Computed values

When interstitial H (charge 0; as H on metal; nearest metals Zn at 1.8 Å, In at 2.4 Å, Zn at 2.5 Å, In at 2.9 Å and Ga at 3.2 Å) in low-density a-InGaZnO4 (ρ = 5.53 g/cm³) is calculated with HSE06 on r2SCAN geometries (remark: not checked against measurements; a learned potential made the glass; this form is never the stable one in HSE06), the overall ESR hyperfine broadening from In, Ga and H nuclei (standard deviation σ) is 22.1 mT, the square root of the second central moment of the full EPR spectrum due to In, Ga and H hyperfine interactions without the nucleus contributing most is 12.0 mT and the spin PR (fraction of the ~170-atom supercell) is 0.026.